Computed values

amorphous phase of In-Ga-Zn-O with 1:3:6 cation stoichiometry, O atom (bonded to 1 In, 1 Ga and 1 Zn; 2.82 Å from the defect) at an O vacancy holding two H (charge +2; as one H on metal and a hydroxyl; the missing O was bonded to 4 Zn; nearest metals Zn at 1.8 Å, Zn at 2.1 Å, Zn at 2.7 Å, Zn at 2.9 Å and Ga at 3.5 Å) by r²SCAN (remark: not checked against measurements; a learned potential made the glass; without the cell's charged background, about 0.2 eV higher per unit of positive charge; with the core hole its sign may differ) -> initial-state O 1s binding-energy shift (relative to its element's mean in the defect-free film) 0.38 eV, initial-state O 1s binding-energy shift (relative to the same atom without the defect) 0.33 eV
amorphous In-Ga-Zn oxide (In:Ga:Zn = 3:1:1), O atom (bonded to 2 In and 1 Zn at 2.00 to 2.12 Å), defect-free, quenched sample 7 by HSE06 on r2SCAN geometries (remark: such values missed their lab check; a learned potential made the glass) -> quadrupole coupling C_Q of ¹⁷O 5.67 MHz
Al1 Rh1 [Pm-3m], vanadium replacing rhodium, element-rich limits at μi = μi(pure element) or where a vacancy formation energy reaches zero, other compounds neglected by r²SCAN (remark: not checked against measurements) -> solution energy (Rh-rich, V from bulk V) 1.62 eV, solution energy (Al-rich, V from bulk V) -0.16 eV
oxygen vacancy (V_O) in amorphous indium gallium zinc oxide with In:Ga:Zn = 1:2:1, O coordination 2 Ga + 1 Zn, mean of 4 sites, Fermi level at EC, versus ½O2 by HSE (remark: a learned potential made the glass; not checked against measurements) -> formation energy (charge +2) 4.01 eV
diamond-cubic Ge, complex of a substitutional carbon atom and a substitutional gallium atom (C(Ge)–Ga(Ge)), experimental lattice constants, q = -1, C_3v point group by RPBE -> mean distance from C to 3 Ge neighbours (for the defect's C, 64-site cell, one k-point) 2.080 Å
SiO2/GaN stack with interfaces on the polar GaN faces, Si atom (bonded to 3 O at 1.58 to 1.60 Å and 1 H at 1.60 Å; bonded to the added H; 1.9 Å into the amorphous SiO2 from the interface at the Ga face (0001) of GaN) at an O vacancy with added H (charge +1; 0.9 Å into the amorphous SiO2 from the interface at the Ga face (0001) of GaN) in a stack by HSE (remark: one small model of the interface) -> intrinsic-atomic-orbital (IAO) charge of Si (ground state) 1.69 e
H_i in the interfacial region of Si3N4 on Si(001), 1.5 Å from interface 2 on the amorphous Si3N4 side, Fermi level at the Si VBM, H2 molecules as reference, 1 N neighbours (q = +1), 1 Si neighbours (q = -1) by HISS (remark: one site in one model; its depth differs with its charge; not checked against measurements) -> formation energy (charge -1) 1.51 eV
HfAl2O5 in the amorphous state, reaction Hf-O + H2 → Hf-H + H-O of one molecule with one Hf-O bond, at a 2.07 Å bond chosen for low product energy, attacked Hf: 7 O, leaving O: 2 Al + 1 Hf at 103° and 104° to the bond by PBE0-D3(BJ) on r2SCAN+rVV10 geometries (remark: not checked against measurements; a learned potential made the glass; the search is unsure in glasses with a metal) -> energy of the molecule beside the bond before it reacts (relative to the free gas and the empty glass) 0.44 eV
amorphous In-Zn mixed oxide with a molar In-to-Zn ratio of 2:1, O atom (bonded to 3 In and 1 Zn; 3.04 Å from the defect) at an O vacancy holding one H (charge +1; as H on metal; the missing O was bonded to 4 In and 1 Zn; nearest metals Zn at 2.1 Å, In at 2.3 Å, In at 2.3 Å, In at 2.5 Å and In at 2.7 Å) by r²SCAN (remark: not checked against measurements; a learned potential made the glass; without the cell's charged background, about 0.2 eV higher per unit of positive charge; with the core hole its sign may differ) -> initial-state O 1s binding-energy shift (relative to its element's mean in the defect-free film) 0.33 eV, initial-state O 1s binding-energy shift (relative to the same atom without the defect) 0.04 eV
AlH3(N(CH3)3) adsorbed on Ir(111) precovered with 2.5 Me-amd per nm², 1.61 nm² cell, Me-amd: N,N'-dimethylacetamidinate by optB88-vdW//rev-vdW-DF2 (remark: the same calculation in rev-vdW-DF2 missed its lab check on clean surfaces; it may split as it lands) -> adsorption energy (negative if bound) -3.34 eV
Al3 Sc1 [Pm-3m], Si randomly substituted for Al, 5.8 defects per 100 lattice sites, i.e. 8% of the Al sublattice by LDA on PBEsol geometries -> density of states at the Fermi level 0.36 states/(eV atom)
β-Si3N4(0001) (OH: 6.0 nm⁻², NH: 6.0 nm⁻²), etch step (*N)2(*NH)SiF + HF(g) → (*N)(*NH)SiF2 + *NH (HF breaking the Si-N back bond (to *N), with a neighbouring group of the surface as the proton's relay), lateral cell size: 1.50 nm² by RPBE//r2SCAN+rVV10 (remark: r2SCAN+rVV10 missed its lab check on barriers; a higher saddle may lie on the way; a lower path may exist; the surface is metastable, as it has a lower form) -> activation barrier (from the adsorbed state) 2.54 eV, transition-state energy (relative to the separated reactants) 2.24 eV, reverse barrier 1.34 eV
(0001) surface of GaN, three quarters of its topmost gallium atoms capped by OH and the remainder by H2O, following adsorption of 1.9 HF per square nanometer, reaction HF(g) → HF(surface, split or whole), in-plane supercell area: 1.05 nm2 by HSE06//r2SCAN+rVV10 (remark: not checked against measurements; a rebuilt layer, which a real surface needn't reach; the polar slab has an unscreened field; the starting surface has a lower form) -> mean reaction energy (from zero up to this coverage) -1.61 eV
single Pb atom on freestanding 1H-MoS2 monolayer with two adjacent S column vacancies (four S atoms missing) by RPBE on r2SCAN+rVV10 geometries (remark: not checked against measurements) -> barrier to pass through the sheet from where it lands 3.95 eV
O-vacancy–2H complex near the interface of a HfSiO4 overlayer on Si(001), 0.4 Å deep in a-HfSiO4 from interface 1 (top (001) surface of Si) by HSE (remark: one site in one model; this method missed its lab check) -> isotropic Si-29 hyperfine coupling of the atom with the most spin (charge state +1) -41.2 MHz
amorphous In-Zn mixed oxide with a molar In-to-Zn ratio of 1:1, In atom (bonded to 5 O and 1 H; to 6 O without the defect; 2.08 Å from the defect) at an O vacancy holding two H (charge 0; as two H on metals; the missing O was bonded to 2 In and 2 Zn; nearest metals Zn at 2.0 Å, In at 2.1 Å, Zn at 2.5 Å, In at 2.7 Å and In at 3.4 Å) by r²SCAN (remark: not checked against measurements; a learned potential made the glass; the structure isn't a minimum in HSE06; with the core hole its sign may differ) -> initial-state In 1s binding-energy shift (relative to its element's mean in the defect-free film) 0.29 eV, initial-state In 1s binding-energy shift (relative to the same atom without the defect) 0.36 eV